[r2SCAN] tetragonal intermetallic Sc2RuCu in P4/mmm: reflectance (450 nm) = 45 %, reflectance (550 nm) = 48 %, reflectance (633 nm) = 53 %, reflectance (650 nm) = 53 %
[HSE06] trigonal rubidium potassium zinc fluoride Rb3KZn2F9 in P-3m1: calculated band gap = 0.00 eV
[r2SCAN] Sc5ZrRh6 in Cmmm: colour CIELAB (L*) = 71, colour CIELAB (a*) = 8, colour CIELAB (b*) = 13, colour CIELAB (C*) = 15
[r2SCAN+rVV10] orthorhombic rubidium gadolinium zinc telluride RbGdZnTe3 in Cmcm: nearest neighbours (Zn–Te) = 2.64 Å, nearest neighbours (Gd–Te) = 3.10 Å, nearest neighbours (Rb–Te) = 3.65 Å
[HSE06] orthorhombic NaHF2 in Pnnm: calculated band gap = 9.49 eV
[r2SCAN+rVV10] CsBa2SnS4 in Cmcm: states at Fermi level with spin-orbit coupling = 0.05 per eV per atom
[r2SCAN+rVV10] triclinic terbium iridium bromide Tb6IrBr10 in P-1: site moments without 4f moments (Ir) = -0.04 μB
[r2SCAN+rVV10] monoclinic TlSrAsS4 in P21/m: energy above hull = 0.0 meV/atom, cohesive energy = 3.74 eV/atom, density = 4.47 g/cm³, formation energy with spin-orbit coupling = -0.906 eV/atom
[r2SCAN+rVV10] rhombohedral yttrium silver telluride YAgTe2 in R-3m: electron mass (in the ab plane) = 1.0 m_e, electron mass (along c) = 0.15 m_e
[r2SCAN] tetragonal tantalum gallium germanide Ta5GaGe2 in I4/mcm: volume = 16.6 Å³ per atom
[r2SCAN] cubic intermetallic Ta6CrAl in Pm-3: mean Bader charge (Ta) = 0.04 e, mean Bader charge (Cr) = -0.20 e, mean Bader charge (Al) = -0.02 e
[r2SCAN] monoclinic iron palladium antimonide FePdSb4 in P2/m, 121Sb Mössbauer resonance: mean isomer shift against InSb = -0.66 mm/s
[r2SCAN] Zr4SiTe2 in I4/mcm: interband ε2 (3 eV) = 10, interband ε2 (5 eV) = 13
[r2SCAN] cubic intermetallic VFeRuGa in F-43m: shear modulus = 119 GPa, Young's modulus = 297 GPa, Poisson ratio = 0.24, density = 9.20 g/cm³, hydrostatic bulk modulus = 194 GPa, universal anisotropy index = 0.03
[r2SCAN] hexagonal lanthanum platinum indium germanide La7Pt5In6Ge3 in P-6: electrons per atom (filled shells, Ge 4p) = 2.9, band centre from the Fermi level (filled shells, Ge 4p) = -2.39 eV
[r2SCAN] tetragonal scandium antimonide Sc2Sb in P4/nmm: magnetisation = 0.069 T, spin polarisation at Fermi level = 11 %
[r2SCAN] monoclinic strontium rhodium ruthenium oxide Sr6RhRu2O12 in C2/m: elastic constant (C44) = 63.7 GPa, elastic constant (C55) = 63.4 GPa, elastic constant (C66) = 108 GPa, elastic constant (C15) = -0.3 GPa, elastic constant (C25) = -0.6 GPa, elastic constant (C35) = 0.6 GPa
[r2SCAN] rhombohedral intermetallic Sc4Ni2RhIn in R-3m: mean interband ε2 from 800 to 2500 nm = 46
[r2SCAN] rhombohedral intermetallic La4ZnAl2 in R-3m: mean Bader basin volume (La) = 28.8 Å³, mean Bader basin volume (Zn) = 25.3 Å³, mean Bader basin volume (Al) = 36.4 Å³
[r2SCAN] tetragonal ytterbium iron silicide YbFe2Si2 in I4/mmm: magnetic moment = 0.86 μB per atom
[r2SCAN] monoclinic Sc4GeAs2S in P2/m: formation energy = -1.56 eV per atom
[r2SCAN+rVV10] orthorhombic bismuth indium selenide Bi3InSe6 in Cmc21: formation energy = -0.43 eV per atom
[r2SCAN+rVV10 shifted to the HSE06 gap] C11H4F3NS in P-1: onset of direct absorption at 1 per μm = 4.31 eV, calculated onset above band gap = 0.10 eV, onset of direct absorption at 10 per μm = 4.32 eV, direct absorption at 589 nm = 0.00 per μm, efficiency of an ideal solar cell 0.5 μm thick by direct absorption = 0.0 %
[r2SCAN] triclinic K2Cu(SeO4)2 in P-1: magnetisation = 0.050 T
[r2SCAN+rVV10] triclinic C19H11N3 in P-1: distance to the next valence band = 0.26 eV
[r2SCAN+rVV10] SbXe2F9 in Cc: field gradient Vzz (Sb) = -1.75 ×10²¹ V/m², field gradient's asymmetry (Sb) = 0.73, quadrupole coupling size (Sb) = 22.9 MHz, highest NQR line (Sb) = 6.34 MHz
[r2SCAN] Sr2NiPt4Ga3 in P-4m2: volume = 19.0 Å³ per atom
[r2SCAN] La3AgAl2 in P4/mmm: absorption of a small sphere in water (400 to 700 nm) = 18 μm²/μm³, absorption of a small sphere in water (700 to 1350 nm) = 3.7 μm²/μm³
[r2SCAN with spin–orbit coupling] rhombohedral magnesium mercury telluride MgHgTe2 in R3m: valence split off energy = 0.73 eV, valence spin splitting = 1 meV, conduction spin splitting = 13 meV, conduction spin splitting coefficient α = 1.0 eV Å
[r2SCAN+U] LiTiV2O6 in P1: volume = 9.9 Å³ per atom
[r2SCAN] tetragonal EuBi2O4I in P4/mmm: shear modulus = 38.9 GPa, Young's modulus = 98.5 GPa, Poisson ratio = 0.26, density = 8.37 g/cm³, hydrostatic bulk modulus = 63.3 GPa, universal anisotropy index = 1.2
[r2SCAN] monoclinic intermetallic Ba6PdPtAg2 in P21/c: states at Fermi level with spin-orbit coupling = 0.61 per eV per atom